When monoclinic K$_{2}$Tl$_{2}$P$_{2}$S$_{6}$ (No. 12) is calculated with r²SCAN+rVV10, the mean K Bader volume is 21.3 Å3, the mean Tl Bader volume is 32.6 Å3, the mean P Bader volume is 11.0 Å3 and the mean S Bader volume is 32.0 Å3.
We ran r²SCAN on tetragonal LaAuIn$_{2}$ (No. 139) and found that its σ$_{abs}$/V for a small spherical nanoparticle in water at λ = 400–700 nm is 23 μm²/μm³ and its σ$_{abs}$/V for a small spherical nanoparticle in water at λ = 700–1350 nm is 2.7 μm²/μm³.
We ran HSE on tetragonal Sr$_{4}$Bi$_{2}$O (No. 107) and found that its calculated minimum direct energy gap is 1.60 eV, its calculated E$_{g}$ (with SOC) is 0.88 eV and its calculated lowest direct energy gap with spin–orbit effects is 1.05 eV.
We ran HSE on orthorhombic NaAgPbBr$_{4}$ (No. 74) and found that its calculated bandgap is 3.67 eV.